Simulation summary

Q: What does r2SCAN+U give for MnUF$_{6}$·3H$_{2}$O (C2/c)?
A: The mean Bader charge on manganese atoms is 1.66 e, the mean Bader charge on uranium atoms is 2.93 e, the mean Bader charge on oxygen atoms is -1.26 e, the mean Bader charge on hydrogen atoms is 0.64 e and the mean Bader charge on fluorine atoms is -0.78 e.

Q: What does r2SCAN+U give for MgNiTi2O6 (R3)?
A: The rigidity modulus is 93.9 GPa, the Young's modulus is 242 GPa, the lateral contraction ratio ν is 0.29, the volumetric mass density is 4.48 g/cc, the B is 188 GPa and the universal elastic anisotropy index is 0.13.